Calculated properties

[PET-OMat-S+D3(BJ) (machine-learned potential)] SbNTe (P21/c) (remark: doubtful: it relaxed to a cell whose proportions differ from the given one's by over 8%): volume = 33.5 Å³/atom
[PBEsol on HSE06 bands with spin–orbit coupling] Sc2CS (R3m) (remark: doubtful): electron mobility at 300 K (mean over directions) = 421.0 cm²/(V s), electron mobility at 300 K (in the basal plane) = 521.6 cm²/(V s), electron mobility at 300 K (in the strained plane, on average) = 521.6 cm²/(V s), hole mobility at 300 K (mean over directions) = 112.6 cm²/(V s), hole mobility at 300 K (in the basal plane) = 70.65 cm²/(V s), hole mobility at 300 K (along c) = 196.5 cm²/(V s)
[AM05] TiTaCu2 (P2/m) (remark: doubtful: it includes the strain energy of another functional's geometry): formation energy = 0.19 eV/atom
[DFT-r2SCAN] ZrPtZn (Cmcm): theoretical band gap = 0.00 eV
[DFT-PBEsol] HfZnCuAl (F-43m): volume = 15.1 Å³/atom
[B3PW91] Mg3Mn2HgS6 (P3m1) (remark: not the ground state): volume = 23.3 Å³/atom
[DFT-HSE06] MgCd2Se3 (Cmc21): theoretical smallest direct gap = 2.223 eV
[DFT-HSE06] TaIrSi (F-43m): theoretical smallest direct gap = 2.272 eV, hole mass (harmonic mean over directions) = 0.635 m_e, shear modulus (Hill average) = 101.3 GPa, Young's modulus (Hill average) = 266.2 GPa, elastic constant C11 = 337.6 GPa, elastic constant C12 = 187.2 GPa
[DFT (LDA)] Zr4P2Se3S (Pm), -1.5% uniaxial strain parallel to [100] (remark: doubtful): density of states within about 0.2 eV of the Fermi level = 0.366 states/eV per atom
[DFT-r2SCAN] In2Al2P3As (R3m), (0001) in-plane biaxial strain of +1.5%: energy relative to the unstrained cell = 5.160 meV/atom, mean in-plane stress, positive in tension = 2.280 GPa
[rVV10] CaAgSeI (R-3m): volume = 29.7 Å³/atom
[MN15] KIrO2 (P63/mmc): theoretical smallest direct gap = 5.599 eV
[DFT-HSE06] Ti2NiAl8 (P4/mmm): elastic constant C33 = 189.3 GPa, elastic constant C44 = 67.30 GPa, Poisson's ratio (Hill average) = 0.258, longitudinal speed of sound in a polycrystal = 7.543 km/s, transverse speed of sound in a polycrystal = 4.307 km/s, elastic Debye temperature = 574.0 K
[LAK] BaRu2C2 (I4/mmm), fixed BaFe2C2 cell: theoretical band gap = 0.00 eV
[HSEsol+SOC] LaY4Cu (P4/mmm), fixed LaY4Ag cell: density of states within about 0.2 eV of the Fermi level = 1.370 states/eV per atom
[DFT (LDA)] AlSbSiS (P3m1) (remark: doubtful: it includes the strain energy of another functional's geometry): formation energy = -0.37 eV/atom